First-principles data

bare Ru(0001), reaction Hf(NMe2)4 → C8H23HfN4* + H* (by C-H scission; Hf(NMe2)4 = tetrakis(dimethylamido)hafnium) at a full inhibitor layer of 3-hexyne (bound by hexyne → C6H9* + ½ H2; 3.2 per nm²), less one molecule per cell,, 1.57 nm² cell by r2SCAN+rVV10 → Bader charge on the reacting Ru atom in the transition state 0.08 e, Bader charge on the reacting C atom in the transition state 0.34 e, Bader charge on the reacting H atom in the transition state -0.12 e